Computed values

MoCrC2 (space group P63/mmc), biaxially strained by +0.5% in the (0001) plane by PBEsol => out-of-plane strain normal to (0001) -0.248 %
YSc2InN4 (space group R3m), biaxially strained by -1.2% in the (0001) plane by PBEsol => out-of-plane strain normal to (0001) 0.649 %